Calculated properties

[r2SCAN meta-GGA] alpha-quartz SiO2, native O interstitial (O_i), charge 0, C1 symmetry, local vibrational mode: the highest of 2, in a phonon gap (remark: its lab check passed, but had no case like this): harmonic wavenumber = 1007 cm^-1, harmonic LVM frequency with the defect's ¹⁶O replaced by ¹⁸O = 991 cm^-1, localized-mode frequency in the harmonic approximation with an O at 1.48 Å from the defect's O labeled as ¹⁸O rather than ¹⁶O = 982 cm^-1
[LDA on r2SCAN+rVV10 geometries] a shorted capacitor of tetragonal (P4mm) KNbO3 (001) between Ru-ended RuAl(001) electrodes, 17 cation planes thick, ending in KO, CsCl-type RuAl strained to fit the film, abrupt single-domain model (remark: the same calculation in r2SCAN+rVV10 missed its lab check; the electrode is strained by up to 5.8%; sensitive to the k-mesh; carriers spilled into the film in r2SCAN+rVV10, so barriers and fields reflect a pinned band edge, not the interface; includes any change in the interface's bonding): ferroelectric modulation of the electron barrier height (polarisation away from minus towards the electrode) = 0.37 eV
[r2SCAN+rVV10] single Ga atom on freestanding pristine monolayer InSe (remark: this method missed its lab check; may not be converged): binding energy at the most stable site, relative to the free atom (positive = bound) = 1.03 eV, transition-state energy relative to the isolated atom, for passage through the sheet = 0.08 eV, energy at the most stable site relative to bulk Ga = 2.00 eV, transition-state energy for passing through the sheet, relative to bulk Ga = 3.11 eV
[r2SCAN with semicore states] glassy Ga2O3, O atom (bonded to 3 Ga at 1.83 to 1.90 Å) (the lower in coupling of 2 such), pristine structure from quench run 4 (remark: such values missed their lab check; a learned potential made the glass): ¹⁷O NMR quadrupolar coupling parameter C_Q = 4.98 MHz
[HSE06 on r2SCAN geometries] amorphous mixed oxide of indium, gallium and zinc in the atomic proportions 1:1:4, In atom (bonded to 6 O; 3.82 Å from the defect) at an O vacancy holding one H (charge +1; as H on metal; the missing O was bonded to 1 In and 3 Zn; nearest metals Zn at 1.7 Å, Zn at 1.9 Å, In at 2.2 Å, Zn at 2.5 Å and Ga at 3.6 Å) (remark: such values missed their lab check, which had only other elements; a learned potential made the glass): indium-115 quadrupolar coupling C_Q = 93 MHz
[r2SCAN+rVV10] methyl-terminated OSG (SiCOH) with Me/Si ≈ 0.67 (Si27C18O45H54 cell), reaction Si-O + CH3OH → Si-OCH3 + H-O of one molecule with one Si-O bond, single site chosen for a low-energy TS and product: bond length 1.63 Å, Si under attack bound to 4 O, departing O bound to 2 Si with a bond angle of 126° (remark: barely checked against measurements; the glass is a bond-switching model; probably about 0.2 eV too low, to judge by coupled cluster on molecules): transition state energy ETS (referenced to the free gas and pristine glass) = 0.70 eV, ETS − E(lowest state of the molecule beside the bond) = 1.28 eV
[ωB97M-V/C-PCM//B3LYP-D4] process H2O2 + GeH(OH)2(GeH3) → H2O + GeH(OH)2(OGeH3) in the aqueous phase, 1 molar in pure water, molecules treated as undissociated, explicit solvent omitted (remark: checked against only a few measurements): G(products) − G(reactants) at 25 °C = -374.1 kJ mol⁻¹
[PBEsol on r2SCAN+rVV10 geometries] La substituting for Hf paired with an O vacancy at the 180° domain wall on (010) in polar orthorhombic (Pca2₁) HfO2, Pbca-type DW (tetragonal-mode reversal, no polar-layer shift), charge state +1, complex at (0, 0, 0) and (-0.25, -0.25, 0.25) of the nonpolar parent, 3-coordinate O site, 53 Å² of DW per complex, DW migration with O crossing the cation plane (remark: not checked against measurements): domain-wall propagation barrier in the absence of the defect, at equal wall area = 0.806 eV
[rev-vdW-DF2//r2SCAN+rVV10] clean Pt(111), MoO2Cl2 adsorbed on a full inhibitor layer of trimethoxy(propyl)silane (bound by Si(nPr)(OMe)3 → SiC6H15O3* + ½ H2; 1.8 per nm²), 1.67 nm² of surface per supercell (remark: not checked against measurements): molecular E_ads, negative for exothermic adsorption = -0.44 eV
[LC-ωPBE-D3(BJ)/SMD//B3LYP-D4] aqueous cleavage of the Si-O bond of Si(OSi(OH)3)2(OH)-OSi(OH)3 (a cluster model of SiO2) by HF2⁻, explicit solvation by 3 further H2O, 1 mol dm⁻³ etchant, associative mechanism as an alternative to the lowest route found (remark: this method missed its lab check): effective activation Gibbs energy at 25 °C (maximum rise above the lowest preceding minimum, reactants included) = 56.7 kJ mol⁻¹
[HSE06 + one-dimensional multiphonon theory] wurtzite GaN, N vacancy defect neighboring Sc substituting for Ga (Vac_N–Sc_Ga), total magnetization (μB): 0 for q = +3, 1 for q = +2, metastable minimum for q = +2 (remark: the pair isn't bound at some charges; one vibration describes it poorly; other routes probably dominate; such values missed their lab check badly, and real capture can be far faster): σn(T = 300 K) for direct multiphonon capture of an electron at a defect of charge +3 = 1.9e-24 cm², σn(T = 450 K) for direct multiphonon capture of an electron at a defect of charge +3 = 1e-23 cm², direct multiphonon rate coefficient for electron capture at T = 300 K into the defect with initial charge q = +3 = 5e-17 cm³/s, thermal activation energy of σn near 300 K, electron capture at q = +3 = 0.08 eV
[CCSD(T)//ωB97X-D3(BJ)] removal of one iodine atom from an isolated AlClI molecule to leave AlCl (remark: not checked against measurements): ΔE_diss(0 K) = 1.48 eV